HNEt2 adsorbed on α-cristobalite SiO2(101) with 2.4 OSiMe3 and 2.4 OH per nm², molecularly adsorbed at 0.61 per nm²; r2SCAN+rVV10 (remark: distant slab atoms move, so it may depend on the cell's size; one of several forms of this termination); shortest hydrogen bond (O-H···N, from the surface's H to the acceptor): 1.67 Å; largest change in C-N bond length on adsorption: 0.011 Å